Simulation summary

Crystal	Space group	Case	Functional	Remark	Result
Co	P63/mmc	uniaxial strain εzz, z ⊥ (10-10), εxx = εyy = εxy = 0	PBEsol	-	total magnetisation of a 2-atom cell strained 0% in tension 3.14 μB; total magnetisation of a 2-atom cell strained 1.2% in tension 3.16 μB; total magnetisation of a 2-atom cell strained 3% in tension 3.18 μB; total magnetisation of a 2-atom cell strained 6% in tension 3.23 μB; total magnetisation of a 2-atom cell strained 9% in tension 3.27 μB; total magnetisation of a 2-atom cell strained 12% in tension 3.32 μB
TiN	Fm-3m	ordered alloy with Cr on 1 of 8 Ti sites, neutral Ti7CrN8 cell of symmetry Fm-3m, in tension along [100], other stresses relaxed	r2SCAN	the structure may change to another form before the highest stress; the magnetic moment jumps along the path	total magnetisation of a 16-atom cell strained 22.5% in tension 2.22 μB; total magnetisation of a 16-atom cell strained 25% in tension 2.25 μB